First-principles data

compound  method  result
A-type NiSi2/Si at a doping level of 3 × 10²⁰/cm³  PBEsol  W_sep 2.61 J/m2
TiC on 1.8 nm HfO2 and 0.4 nm SiO2, cap plane with 1 Al, oxygen plane with 2 N, contact plane with 2 Hf and 2 Sc  PBE  W_sep 8.09 J/m2
TiN gate on the HfO2/SiO2 dielectric bilayer (2.1 nm/0.7 nm) with 3 O-plane and 4 contact-plane sites unoccupied and a cap plane containing 1 aluminum and 2 zirconium atoms  PBEsol rigid separation  W_sep 9.54 J/m2
type-B CoSi2/Si interface with Cu first and a doping concentration of 3 × 10²⁰ cm⁻³  PBEsol  W_sep 2.61 J/m2; depth of the Fermi level in the slab's own bands 0.00 eV
Zr3Si5/Si (1/3 Al in plane 2, doping 3 × 10²⁰ cm⁻³)  Ours   (LDA)  W_sep 2.80 J/m2; depth of the Fermi level in the slab's own bands 0.00 eV; base-10 logarithm of the contact resistivity to n-type material -9.32 Ω cm²; log₁₀ ρc (p-type) -8.74 Ω cm²